Calculated properties

We ran r²SCAN with half a core hole on an O atom (neighbours Ga at 1.90 Å (which has 4 O), Ga at 1.90 Å (4 O), Zn at 2.09 Å (4 O), Zn at 2.20 Å (5 O); 2.72 Å from the defect) at an O vacancy (charge +2; the missing O was bonded to 1 Ga and 3 Zn; nearest metals Zn at 2.1 Å, Zn at 2.6 Å, Zn at 2.7 Å, Ga at 2.9 Å and In at 3.5 Å) in InGaZnO4 in the amorphous phase (1 eV broadening, energy scale calibrated to ZnO's measured peak) (remark: not checked against measurements; a learned potential made the glass) and found that its σ_peak (O K-edge absorption, 1st of 3 peaks) is 0.97 Mb, its oxygen K-edge photoabsorption cross section at peak 2 of 3 is 1.08 Mb and its photoabsorption cross-section σ at the 3rd of 3 O K-edge peaks is 0.71 Mb.